According to DFT (r2SCAN), S atom migration along the coincidence-matched Rh(111)/TiN(111) heterointerface with N-terminated TiN (16:13 supercell match, relative rotation 13.9°, with the strain (-0.4% and -0.4%) applied to TiN) (remark: this method missed its lab check; an idealized interface) has an Em(S_Rh–V_Rh) along [1̄01] of 1.33 eV and an Em(S_Rh–V_Rh) along [12̄1] of 1.33 eV. According to RPBE, S diffusion in bulk Rh (remark: the same calculation in r2SCAN missed its lab check) has an Em of the S–vacancy complex on Rh sites of 0.96 eV and a migration barrier of the S interstitial or interstitialcy of 1.74 eV.